Simulation summary

BiAlO3 in C2/m, -2% biaxial strain in the (001) plane; r2SCAN; onset of strong absorption (10 per μm): 3.684 eV; reflectance at 589 nm: 16.96 %; refractive index at 589 nm: 2.400; extinction coefficient at 589 nm: 0.000; refractive index at 193 nm: 2.000; extinction coefficient at 193 nm: 1.275
CdCuGe2As4 in I-4, +1.2% biaxial strain in the (001) plane; PBEsol; volume: 23.2 Å³ per atom
VPbS3 in Cmc21, spins alternating (100) planes; HSE06; largest spin moment on one atom: 1.099 μB
Ba3Mg2Cu2Sb4 in P-3m1; r2SCAN; elastic Debye temperature: 250.7 K